When Ra1 Si1 Sr1 (Pnma) is calculated with DFT (r2SCAN), the computed least direct gap with spin-orbit coupling is 0.22 eV.